First-principles data

K(HNO3)2(NO3) (P1) | HSE06 hybrid DFT | computed band gap 4.8 eV
Ge3Mo2O12 (C2/c) | HSE06 hybrid DFT | computed band gap 3.9 eV
CsK3SeS (R-3m) | HSE06 hybrid DFT | computed band gap 2.9 eV
Lu2YN3 (P-3m1) | HSE06 hybrid DFT | computed band gap 0.9 eV